Calculated properties

Within r²SCAN, the (001) facet of tetragonal Ba1 N4 Ti3 (space group P4/nmm, tetragonal) is found to have a surface formation energy of 0.40 J/m2.

La2CoSnO6 (space group P21/c) was studied in r2SCAN+U+rVV10, where its formation enthalpy equals -2.80 eV atom⁻¹.

hexagonal Li1 Mn8 N12 (space group P-6m2, hexagonal) was studied in r²SCAN, where its formation enthalpy equals -0.06 eV atom⁻¹.

monoclinic Cr2 Ni1 S4 (space group C2/m, monoclinic) was studied in r²SCAN, where its computed smallest direct band-gap energy Eg,dir equals 0.77 eV.

hexagonal C1 F1 N2 Nd1 (space group P-6m2, hexagonal) was studied in r2SCANh (remark: 4f levels left out), where its computed smallest direct band-gap energy Eg,dir equals 4.02 eV.

rhombohedral C3 Cr2 Nb2 (space group R-3m, rhombohedral) was studied in r²SCAN, where its calculated density equals 6.94 g/cm3, its energy relative to the most stable decomposition products equals 12 meV atom⁻¹, its cohesive energy per atom equals 6.45 eV atom⁻¹ and its DOS at the Fermi level equals 0.19 per eV per atom.

Within PBEsol, tetragonal Ga2 Mn5 (space group I4/mmm, tetragonal) is found to have a formation enthalpy of -0.04 eV atom⁻¹.

Within r2SCAN+rVV10, the (0001) facet of rhombohedral Al1 Ge1 Te1 (space group R-3m, rhombohedral) is found to have an E_vac − E_VBM of 5.02 eV.

Within r²SCAN, orthorhombic Co3 Pd2 V1 (space group Pmmm, orthorhombic) is found to have a magnetic moment of 0.72 μ_B/atom.

Within r2SCAN+DMFT at 600 K with a fixed double counting, paramagnetic, orthorhombic Te3 V1 (space group Cmcm, orthorhombic) is found to have a charge gap of the paramagnetic DMFT solution of 0.0 eV, a DMFT mass enhancement of 1.23, a Sommerfeld coefficient γ per formula unit from DMFT of 6.2 mJ/(mol K²), a largest unscreened (instantaneous) local moment along one axis within DMFT of 1.90 μ_B and a max. long-lived local moment mz (DMFT, PM phase) of 0.26 μ_B.

Within G0W0 from r2SCAN, orthorhombic Ge1 Li1 S4 Sc1 (space group Pnma, orthorhombic) is found to have a computed smallest vertical QP gap minus fundamental QP gap (G₀W₀ without e–h interaction) of 0.16 eV.

hexagonal ordered W0.5Mo0.5Te2 (space group P-6m2, hexagonal) was studied in r²SCAN, where its shear modulus G equals 21.9 GPa and its modulus of elasticity in tension equals 52 GPa.